Q: What does r2SCAN+rVV10 give for a neutral Cu vacancy in Ti2Rh9Cu (P4/mmm) (48-atom cell, from the pure elements) (remark: doubtful: it includes the strain energy of another functional's geometry)?
A: The defect formation enthalpy ΔHf is 1.71 eV.

Task: estimate the r2SCAN+rVV10 result for a neutral Ti-on-Mo antisite (next to 5 S and 1 Se) in TiMoS2Se2 (Pm) (24-atom cell, from the pure elements).
Answer: defect formation enthalpy ΔHf -0.79 eV